DFT results

When Pt3Ru [Pm-3m, cubic] is calculated with r2SCAN meta-GGA (remark: doubtful), the ΔE_mix vs. Fm-3m Pt and Fm-3m Ru is 37.57 meV atom⁻¹.
When PtRu [P4/mmm, tetragonal] is calculated with r2SCAN+rVV10 (remark: doubtful), the ΔE_mix vs. Fm-3m Pt and Fm-3m Ru is 19.61 meV atom⁻¹.